Formula; Space group; experiment; Theory; Remark; Result
AgCuAl; I4mm; -; DFT-PBE; -; "D_calc 7.421 g cm⁻³; mean nearest-neighbor separation 2.623 Å; lattice constant a 3.155 Å; unit-cell parameter c 8.917 Å; mean distance between the silver site and the 12 closest atoms 2.833 Å"
Hg2MgSeTe2; Imm2; -; DFT-PBEsol; -; "D_calc 6.600 g cm⁻³; mean nearest-neighbor separation 2.713 Å; lattice constant a 4.516 Å; unit-cell edge length b 4.521 Å; unit-cell parameter c 18.72 Å; mean distance between the magnesium site and the 4 closest atoms 2.688 Å"
cubic spinel Zn2GeO4; Fd-3m; Zn2GeO4 (R-3): density 4.823 g/cm³; DFT-PBE; -; "D_calc 5.876 g cm⁻³; mean nearest-neighbor separation 1.905 Å; lattice constant a 8.456 Å; mean distance between the germanium site and the 4 closest atoms 1.818 Å"
Fe2PtPd; I4/mmm; -; DFT-PBE; -; "D_calc 12.33 g cm⁻³; mean nearest-neighbor separation 2.684 Å; lattice constant a 7.707 Å; unit-cell parameter c 7.496 Å"
PrFe2GaPb; I4mm; -; DFT (LDA); not the ground state; "D_calc 9.512 g cm⁻³; mean nearest-neighbor separation 2.548 Å; lattice constant a 3.975 Å; unit-cell parameter c 11.70 Å; mean distance between the lead site and the 4 closest atoms 2.600 Å"
cubic RbMgF3; -; -; DFT (r2SCAN); -; "D_calc 4.138 g cm⁻³; mean nearest-neighbor separation 2.198 Å; lattice constant a 4.060 Å; mean distance between the magnesium site and the 6 closest atoms 2.030 Å"
Os2N3F3; C2; -; DFT-PBEsol; -; "D_calc 8.164 g cm⁻³; mean nearest-neighbor separation 1.879 Å; lattice constant a 8.370 Å; unit-cell edge length b 5.141 Å; unit-cell parameter c 4.557 Å; angle β between the conventional lattice vectors a and c 95.84 degrees"
GaAlSb2; P-4m2; -; DFT-PBE; -; "D_calc 4.693 g cm⁻³; mean nearest-neighbor separation 2.694 Å; lattice constant a 4.401 Å; unit-cell parameter c 6.215 Å; mean distance between the antimony site and the 4 closest atoms 2.694 Å"